Task: estimate the PBEsol+DMFT result for TiZrSnC [P63mc].
Answer: largest paramagnetic-state d-shell local moment at long times 0.092 Bohr magnetons, max. d-shell μ_inst 1.564 Bohr magnetons and quasiparticle mass enhancement 1.066

Task: estimate the PBEsol+DMFT result for Co1 Ga2 V1 [No. 123].
Answer: largest paramagnetic-state d-shell local moment at long times 0.305 Bohr magnetons, max. d-shell μ_inst 1.874 Bohr magnetons and quasiparticle mass enhancement 1.446

Task: estimate the PBEsol+DMFT result for Ti4C2GeAl [P-6m2].
Answer: largest paramagnetic-state d-shell local moment at long times 0.074 Bohr magnetons, max. d-shell μ_inst 1.563 Bohr magnetons and quasiparticle mass enhancement 1.103

Task: estimate the PBEsol+DMFT result for Mn3Mo [Immm] (-1.6% biaxial strain in the (001) plane).
Answer: largest paramagnetic-state d-shell local moment at long times 1.409 Bohr magnetons, max. d-shell μ_inst 2.383 Bohr magnetons and quasiparticle mass enhancement 2.605

Task: estimate the PBEsol+DMFT result for VMo2CrO6 [R3] (at 2 GPa).
Answer: largest paramagnetic-state d-shell local moment at long times 0.413 Bohr magnetons, max. d-shell μ_inst 1.852 Bohr magnetons and quasiparticle mass enhancement 1.463

Task: estimate the PBEsol+DMFT result for Al1 Co3 Ga1 Sr1 [No. 194].
Answer: largest paramagnetic-state d-shell local moment at long times 0.636 Bohr magnetons, max. d-shell μ_inst 1.466 Bohr magnetons and quasiparticle mass enhancement 2.393

Task: estimate the PBEsol+DMFT result for Mo3PdSe8 [R-3].
Answer: largest paramagnetic-state d-shell local moment at long times 1.226 Bohr magnetons and max. d-shell μ_inst 2.111 Bohr magnetons

Task: estimate the PBEsol+DMFT result for Br1 I5 K2 Mn1 [No. 107] (cell parameters taken from Rb2MnI5Br).
Answer: largest paramagnetic-state d-shell local moment at long times 3.742 Bohr magnetons and max. d-shell μ_inst 3.912 Bohr magnetons

Q: What does PBEsol+DMFT give for Nb10 Pb1 Sn1 [No. 12] (-2.25% uniaxial strain parallel to [100])?
A: The largest paramagnetic-state d-shell local moment at long times is 0.142 Bohr magnetons, the max. d-shell μ_inst is 1.751 Bohr magnetons and the quasiparticle mass enhancement is 1.115.

Task: estimate the PBEsol+DMFT result for AlB2-type TiB2 [P6/mmm].
Answer: largest paramagnetic-state d-shell local moment at long times 0.055 Bohr magnetons, max. d-shell μ_inst 1.551 Bohr magnetons and quasiparticle mass enhancement 1.084

Q: What does PBEsol+DMFT give for TaMoNiAl [F-43m]?
A: The largest paramagnetic-state d-shell local moment at long times is 0.052 Bohr magnetons, the max. d-shell μ_inst is 1.635 Bohr magnetons and the quasiparticle mass enhancement is 1.131.

Task: estimate the PBEsol+DMFT result for SrCu2O3 [Cmmm] (at 5 GPa).
Answer: largest paramagnetic-state d-shell local moment at long times 0.782 Bohr magnetons and max. d-shell μ_inst 0.916 Bohr magnetons

Q: What does PBEsol+DMFT give for C11b Ti2Pd?
A: The largest paramagnetic-state d-shell local moment at long times is 0.098 Bohr magnetons, the max. d-shell μ_inst is 1.663 Bohr magnetons and the quasiparticle mass enhancement is 1.176.

Task: estimate the PBEsol+DMFT result for CsCl-type CoAl.
Answer: largest paramagnetic-state d-shell local moment at long times 0.146 Bohr magnetons, max. d-shell μ_inst 1.314 Bohr magnetons and quasiparticle mass enhancement 1.381

Q: What does PBEsol+DMFT give for CrAgSe4 [P2/m]?
A: The largest paramagnetic-state d-shell local moment at long times is 3.190 Bohr magnetons and the max. d-shell μ_inst is 3.421 Bohr magnetons.

Q: What does PBEsol+DMFT give for Cr1 Hf2 Mn3 [No. 166] (uniaxial strain ∥ [1-100]: +1.5%, transverse dimensions constant)?
A: The largest paramagnetic-state d-shell local moment at long times is 1.258 Bohr magnetons, the max. d-shell μ_inst is 2.446 Bohr magnetons and the quasiparticle mass enhancement is 2.324.

Q: What does PBEsol+DMFT give for Br5 Ca1 Cl1 Mn1 [No. 1]?
A: The largest paramagnetic-state d-shell local moment at long times is 3.404 Bohr magnetons and the max. d-shell μ_inst is 3.606 Bohr magnetons.

Q: What does PBEsol+DMFT give for In1 Rh3 [No. 139] (cell parameters taken from Pd3In)?
A: The largest paramagnetic-state d-shell local moment at long times is 0.196 Bohr magnetons, the max. d-shell μ_inst is 1.298 Bohr magnetons and the quasiparticle mass enhancement is 1.258.

Task: estimate the PBEsol+DMFT result for L12 VPd3 (remark: not the ground state).
Answer: largest paramagnetic-state d-shell local moment at long times 1.710 Bohr magnetons, max. d-shell μ_inst 2.434 Bohr magnetons and quasiparticle mass enhancement 2.554

Q: What does PBEsol+DMFT give for Al1 Mn1 Mo1 W1 [No. 216] (cell parameters taken from WMnFeAl)?
A: The largest paramagnetic-state d-shell local moment at long times is 0.711 Bohr magnetons, the max. d-shell μ_inst is 2.050 Bohr magnetons and the quasiparticle mass enhancement is 1.479.

Task: estimate the PBEsol+DMFT result for C1 N4 Ti2 V3 [No. 187].
Answer: largest paramagnetic-state d-shell local moment at long times 0.196 Bohr magnetons, max. d-shell μ_inst 1.675 Bohr magnetons and quasiparticle mass enhancement 1.230

Q: What does PBEsol+DMFT give for L21 TiFe2Ga?
A: The largest paramagnetic-state d-shell local moment at long times is 0.441 Bohr magnetons, the max. d-shell μ_inst is 1.752 Bohr magnetons and the quasiparticle mass enhancement is 1.560.

Q: What does PBEsol+DMFT give for Mn3Pd [Pm-3m]?
A: The largest paramagnetic-state d-shell local moment at long times is 1.763 Bohr magnetons, the max. d-shell μ_inst is 2.643 Bohr magnetons and the quasiparticle mass enhancement is 3.848.

Q: What does PBEsol+DMFT give for Rh2 Sc1 Zr1 [No. 225]?
A: The largest paramagnetic-state d-shell local moment at long times is 0.066 Bohr magnetons, the max. d-shell μ_inst is 1.209 Bohr magnetons and the quasiparticle mass enhancement is 1.069.